Simulation summary

formula & space group & system & method & result \\
\hline
bromellite (beryllia) & - & C incorporated on the Be sublattice ($\mathrm{C_{Be}}$), q = -4, C displaced from the lattice site on relaxation, similar to a vacancy–interstitial complex & DFT-r2SCAN & closest C···O contact distance among O atoms adjacent to C or to its site before relaxation 1.46 Å; radial force constant for the shortest C–O contact (counting O atoms neighbouring C or its unrelaxed site) 21.9 eV/Å²; C–Be distance for the 2 nearest Be atoms among the neighbors of C and of its initial site 1.65 Å; C–Be bond-stretching force constant k (2 closest Be among the neighbours of C and of its original site) 13.7 eV/Å²; 3rd shortest C–Be distance, counting neighbors of C and of its unrelaxed position 1.69 Å; C–Be stretching force constant for the 3rd nearest Be among the neighbors of C and of its initial site 9.9 eV/Å² \\
bixbyite indium(III) oxide & Ia-3, no. 206 & C incorporated on the O sublattice ($\mathrm{C_{O}}$), q = +4, C displaced from the lattice site on relaxation, similar to a vacancy–interstitial complex & DFT-r2SCAN & closest C···O contact distance among O atoms adjacent to C or to its site before relaxation 1.29 Å; d(C–O) for the 2nd closest O neighboring C or its starting site 1.30 Å; closest C···In contact distance among In atoms adjacent to C or to its site before relaxation 2.29 Å; d(C–In) for the 2nd closest In neighboring C or its starting site 2.66 Å; 3rd shortest C–In distance, counting neighbors of C and of its unrelaxed position 2.92 Å; distance r(C–In) to the 4th nearest In (counting atoms neighbouring C or its site before relaxation) 3.12 Å \\
monoclinic hafnia & P2$_1$/c, no. 14 & C incorporated on the O sublattice ($\mathrm{C_{O}}$), O site with CN = 3, net defect charge -2 e & DFT-PBEsol & nearest-neighbor C–O distance 2.64 Å; bond-stretching force constant k between C and its nearest O neighbor 4.6 eV/Å²; separation of carbon from its 2nd nearest neighbouring oxygen atom 2.70 Å; C–O stretching force constant for the 2nd nearest O atom 4.5 eV/Å² \\